First-principles data

Task: estimate the GGA-PBE result for CsMoF3 (Pm-3m) (remark: doubtful).
Answer: density of electronic states g(E) within roughly 0.4 eV on either side of the Fermi level 0.900 states/eV per atom

Q: What does GGA-PBE give for Mn2PBr (P-6m2)?
A: The density of electronic states g(E) within roughly 0.4 eV on either side of the Fermi level is 0.684 states/eV per atom, the near-EF spin polarization is -46.90 % and the highest spin moment of any atom is 4.261 Bohr magnetons.

Task: estimate the GGA-PBEsol result for HfTa3O8 (Pmmm) (uniaxial [010] strain of -1.5%).
Answer: density of electronic states g(E) within roughly 0.4 eV on either side of the Fermi level 0.409 states/eV per atom, E_strain 3.252 meV per atom and stress along the uniaxial loading direction (positive for tension) -5.639 GPa

Task: estimate the DFT-LDA result for Ru2CoNi2Si10 (R3m) (at 12 GPa).
Answer: density of electronic states g(E) within roughly 0.4 eV on either side of the Fermi level 0.311 states/eV per atom